Crystal, Symmetry, Case, Theory, Remark, Result, measured
cinnabar-type mercury selenide, -, "Sn-for-Se substitution, site fraction 1/12", DD-r2SCANH+SOC, -, calculated largest energy gap near the Fermi level 0.652 eV; calculated highest occupied to lowest unoccupied eigenvalue gap 0.652 eV, undoped HgSe (F-43m): band gap 0.0 eV (zero-gap material)
Sn3Si4Ge7, "Imm2, orthorhombic", "neutral missing Sn atom (site 3 of 3), pure-element reservoirs, 28-atom supercell", optB88-vdW, doubtful: it includes the strain energy of another functional's geometry, ΔE_f 1.79 eV, -
sodium triniobate (NaNb3O8), "Pmmn, orthorhombic", "N-for-O substitution (site 4 of 5), site fraction 1/32", HISS, -, calculated largest energy gap near the Fermi level 3.872 eV; calculated highest occupied to lowest unoccupied eigenvalue gap 3.872 eV; total spin magnetic moment of the cell 1 μ_B; largest local spin magnetic moment μ_spin 0.737 μ_B, -
Y2Ni8InSnAl4, "C2/m, monoclinic", -, PET-OMat-S (machine-learned potential), -, formation energy per atom -0.41 eV per atom, -
Au2Cu2SnBi, I4mm, "Zn substituting for Au (next to 1 Au, 4 Bi, 4 Cu and 1 Sn), 1 in 10", r²SCAN, -, mean density of states in a window of roughly ±0.4 eV centred on E_F 0.337 states/eV per atom, -
Pd4Sn, "Fdd2, orthorhombic", "neutral missing Pd atom (12-fold site), in the palladium-rich limit, using a cell of 30 atoms", HSE, doubtful: it includes the strain energy of another functional's geometry, ΔE_f 1.00 eV, -
CdZn3S4, "Pmn21, orthorhombic", -, MS0, doubtful: it includes the strain energy of another functional's geometry, formation energy per atom -0.76 eV per atom, -
GeSi2, Amm2, "neutral Ge vacancy (next to 1 Ge and 3 Si), 36-atom cell, Ge-rich", r²SCAN, -, ΔE_f 4.00 eV, -
MgHfZrZn, P4mm, -, r²SCAN, -, average volume per atom 20.2 Å³ per atom, -
K2TiS3, "C2/c, monoclinic", "neutral missing S atom (3-fold site), simulation box of 24 atoms", r²SCAN, -, calculated largest energy gap near the Fermi level 1.894 eV; calculated highest occupied to lowest unoccupied eigenvalue gap 0.384 eV, -
SrCu3, -, "film, in (11-20) orientation,, thickness ≈ 10 Å, Zn substituted for the outermost Cu", GGA-PBEsol, doubtful, mean density of states in a window of roughly ±0.2 eV centred on E_F 0.439 states/eV per atom, -
HfPd5In4, "P4/mmm, tetragonal", "(110) surface plane, 7.0 Å thick", HSE, -, electron work function 4.38 eV, -
VFe2Pt2, -, "(001) film, about 8 Å thick ({110} on the underlying tetragonal axes), with Ir for the outermost Pt", PBEsol+DMFT, -, largest screened d-shell local moment in the paramagnetic phase 2.299 μ_B; largest instantaneous d-shell moment m_inst 2.628 μ_B, -
MgYPd4Sn2, R-3m, "(10-10) surface, 5.3 Å film", GGA-PBEsol, -, surface formation energy 1.19 J/m^2, -
PdAg5, Cmmm, -, HSE, -, mean density of states in a window of roughly ±0.2 eV centred on E_F 0.214 states/eV per atom, -
FeIrGa, "P-62m, hexagonal", "(10-10) surface plane, 16.4 Å thick", r²SCAN, -, magnetic moment per atom 1.17 μB/atom, -